DFT results

Formula & Theory & Remark & Formation energy [eV] \\
\hline
fourfold vacancy beside Sr in HfO2 at Δμ(O) = −1.9 eV & VASP (PBEsol, Makov-Payne) & Fermi level 2 eV below the conduction edge & 3.45 \\